At the HSE level, NiPtSe2Br2 (space group P-3m1, No. 164) shows a calculated band gap of 1.74 eV.

At the DD-r²SCANH with spin-orbit coupling level, Rb2TlP7 (space group P1, No. 1) shows a calculated band gap of 2.77 eV.